Simulation summary

formula	symmetry	functional	N_5d(E$_F$) of Ba in states/(eV·Ba atom)	N_3d(E$_F$) of Cu in states/(eV·Cu atom)	N_5s(E$_F$) of Sb in states/(eV·Sb atom)	N_5p(E$_F$) of Sb in states/(eV·Sb atom)
Ba3Cu2Sb4	C2/m	r2SCAN+rVV10	0.009	0.003	0.001	0.010